Simulation summary

Al5GaN6, slab model of the (10-10) surface, about 9 Å thick ({11-20} on the underlying hexagonal axes)
functional: optB88-vdW
electron affinity: 3.1 eV

L12 FePd3, (111)-oriented surface, 8.8 Å film
functional: PBE
mean density of states in a window of roughly ±0.2 eV centred on EF: 0.820 states/eV per atom
spin polarisation in the vicinity of the Fermi level: -47.96 %
largest single-site spin moment (m_max): 3.319 μB

NbP4Ta3 in C2
functional: PET-OMat-S (machine-learned potential)
volume: 16 Å3/atom

1T'-TaTe2 in C2/m, neutral O interstitial, 27-atom cell
functional: PBE+D3(BJ)
mean density of states in a window of roughly ±0.4 eV centred on EF: 0.381 states/eV per atom

GeN8Si5 in Pm, point defect C_N (site 6 of 8), 1 in 16
functional: PBE
net μ_spin per cell: 0.999 μB
largest single-site spin moment (m_max): 0.354 μB

Al2As3Ga in I-4m2, (100)-oriented surface, 10.0 Å film
functional: PBEsol
electron affinity: 4.5 eV

B20 NiSi in P213, neutral Ni vacancy, 32-atom cell, Ni-rich
functional: PBEsol
defect formation enthalpy ΔHf: 1.2 eV

Ge2HfN4O2Si in P1
functional: PBE
density: 4.788 g cm⁻³
average nearest-neighbor distance: 1.777 Å
unit-cell parameter a: 5.235 Å
lattice parameter b: 5.736 Å
cell length c: 5.744 Å
average nearest-neighbor distance around Si (CN = 4): 1.723 Å

Ge4STe3, nanosheet
functional: revTPSS
remark: doubtful
electron affinity: 3.4 eV

TaW in Cmmm, (010)-oriented surface, 13.7 Å film
functional: PBEsol
average nearest-neighbor distance: 2.736 Å
film thickness (nucleus to nucleus): 11.46 Å
minimum interatomic distance: 2.676 Å

Ge2N2O in Cm, Cl substituting for O, 1 in 6
functional: SevenNet-l3i5 (machine-learned potential)
substitutional energy: 2.5 eV

SiO2 in I41/amd, (100) surface, 7.0 Å film
functional: r2SCAN+rVV10
electron affinity: 2.3 eV
experiment: SiO2 (phase not stated): electron affinity 0.9 eV

Mg3Cd in P63/mmc, (10-11) surface, 14.9 Å film
functional: PBE
mean density of states in a window of roughly ±0.2 eV centred on EF: 0.378 states/eV per atom

Si4TaTi in Amm2, neutral point defect Ti_Ta, 30-atom cell, from the pure elements
functional: PBEsol
defect formation enthalpy ΔHf: -1.0 eV

Na4SSe5 in Cm
functional: r2SCAN
heat of formation: -0.8 eV atom⁻¹

calcium difluoride in Fm-3m, point defect Y_Ca, 1 in 8
functional: PBE
remark: doubtful: the moment doesn't fit the electron count, so bands are partly filled on this k-mesh
net μ_spin per cell: 0.531 μB
largest single-site spin moment (m_max): 0.156 μB

β-PbO in Pbcm, Ag substituting for Pb, 1 in 16
functional: MACE-MPA-0 (machine-learned potential)
remark: doubtful: it includes the strain energy of another functional's geometry
substitutional energy: 2.4 eV

Ni2GeSi in Pmc21
functional: LDA
mean density of states in a window of roughly ±0.2 eV centred on EF: 0.302 states/eV per atom

SSe3Sr4 in Pm-3m
functional: PET-OMat-S+D3(BJ) (machine-learned potential)
volume: 29 Å3/atom

NNbTa in P4/nmm
functional: PBEsol
volume: 13 Å3/atom

In2Na in P6/mmm, (10-11)-oriented surface, 13.8 Å film
functional: PBEsol
remark: doubtful: it includes the strain energy of another functional's geometry
specific surface energy: 0.4 J/m2

As2GaIn4P3 in Cm, neutral point defect P_As (next to 4 In), 30-atom cell
functional: PBEsol
average displacement of first-nearest-neighbor atoms away from the defect site: -0.065 Å
maximum host-atom displacement Δr_max: 0.081 Å

SnGeS2Te2, sheet
functional: HSE06
remark: doubtful: this k-mesh is coarse for a metal
E_vac − EF: 5.4 eV

TaMnIrAl in F-43m
functional: LDA
polycrystalline longitudinal sound velocity: 5.654 km s⁻¹
polycrystalline transverse sound velocity: 3.068 km s⁻¹
Debye temperature from elastic constants: 426.4 K

chalcopyrite-type zinc silicon diphosphide, (110)-oriented surface, 17.2 Å film
functional: HSE06@PBE
computed E_gap: 1.6 eV
experiment: bulk ZnSiP2 (chalcopyrite, I-42d): band gap 2.07 eV (pseudodirect)

InAl2P3 in Imm2, neutral Al-on-In antisite, 30-atom cell
functional: PBE
computed largest eigenvalue gap in the neighborhood of the Fermi level: 1.627 eV
computed occupied-unoccupied gap: 1.627 eV

Mg2O3Zn in Immm, (001)-oriented surface, 4.5 Å film
functional: PBE
electron affinity: 3.5 eV

ClCrI2, nanosheet
functional: r2SCAN
remark: doubtful: it includes the strain energy of another functional's geometry
enthalpy of mixing from the two-dimensional end members CrCl3 and CrI3 of the same structure type: 19.54 meV/atom

CMo3NTi in Imm2
functional: PBE
heat of formation: -0.4 eV atom⁻¹

GaInAsBi in P3m1, (11-20) surface, 8.7 Å film
functional: PBE+D3(BJ)
valence band maximum below the vacuum level: 4.6 eV

WC-type niobium(III) nitride, (11-20)-oriented surface, 7.3 Å film
functional: LDA
E_vac − EF: 4.3 eV
experiment: NbN (phase not stated): work function 3.92 eV

β-trisilicon tetranitride, point defect O_N (site 1 of 2), 1 in 16
functional: PBEsol
remark: doubtful
unit-cell parameter a: 7.620 Å
cell length c: 2.942 Å